First-principles data

We ran GGA-PBEsol on a Janus monolayer of TaOClBr (NbOI2-type) with Cl facing up and Br facing down (zero-polarization structure, full cell relaxation) (remark: not checked against measurements; it has no polar well) and found that its E − E_polar is 0.01 meV per 8-atom cell.
We ran LDA on monolayer ZrOF2 (NbOI2 type) (zero polar displacement, clamped to the polar-phase cell) (remark: not checked against measurements; it has no polar well) and found that its E − E_polar is 0.0 meV per 8-atom cell.
When a Janus monolayer of NbOFCl (NbOI2-type) with F facing up and Cl facing down (in a form with the cell's two metals shifted opposite ways, on the polar form's lattice) is calculated with GGA-PBEsol (remark: not checked against measurements), the E − E_polar is 0.95 meV per 8-atom cell.
When the NbOI2-type TaOBrI monolayer with Br-bridged metal dimers (Br and I alternating on the bridges) (zero polar displacement, clamped to the polar-phase cell) is calculated with LDA (remark: not checked against measurements; it has no polar well), the E − E_polar is 0.0 meV per 8-atom cell.
When the NbOI2-type NbOClBr monolayer with Cl-bridged metal dimers (Cl and Br alternating on the bridges) (antipolar, every other row of unit cells flipped, at the polar lattice constant) is calculated with GGA-PBEsol (remark: not checked against measurements), the E − E_polar is 1 meV per 8-atom cell.
When the NbOI2-type TaOFCl monolayer with Cl-bridged metal dimers (Cl and F alternating on the bridges) (zero-polarization structure, full cell relaxation) is calculated with GGA-PBEsol (remark: not checked against measurements; it has no polar well), the E − E_polar is 0.0 meV per 8-atom cell.
We ran r2SCAN+rVV10 on monolayer HfOCl2 (NbOI2 type) (lowest form kept from a search in a 2×1 cell, on the polar form's lattice, space group Pmma) (remark: not checked against measurements; it has no polar well; only roughly relaxed, and may have returned to the polar or another known form) and found that its E − E_polar is -26.00 meV per 8-atom cell, its size of the electrostatic potential jump across it is 0.00 V and its thickness d (outermost atomic plane to outermost atomic plane) is 3.47 Å.
When monolayer NbOF2 (NbOI2 type) (zero polar displacement, clamped to the polar-phase cell) is calculated with LDA (remark: not checked against measurements; rough, as the gap is nearly or fully closed; it has no polar well), the E − E_polar is 0.0 meV per 8-atom cell.